First-principles data

Q: What does DFT (PBEsol) give for Ag3Cu4Al5 in Cmm2 (at 10 GPa)?
A: The longest distance from Al to its first shell of neighbours is 3.124 Å and the change in volume is -7.207 %.

Q: What does DFT (PBEsol) give for ordered AlP0.5As0.5 in Pmn21 (biaxially strained by +0.8% in the (001) plane)?
A: The longest distance from Al to its first shell of neighbours is 2.465 Å and the strain normal to the (001) plane is -0.406 %.

Task: estimate the DFT (r2SCAN) result for Al6PAs5 in Pm (biaxially strained by -1.5% in the (001) plane).
Answer: longest distance from Al to its first shell of neighbours 2.457 Å and strain normal to the (001) plane 0.753 %

Task: estimate the DFT (PBE) result for Ga2AlN3 in Cm (biaxially strained by -0.75% in the (001) plane).
Answer: longest distance from Al to its first shell of neighbours 1.918 Å and strain normal to the (001) plane 0.524 %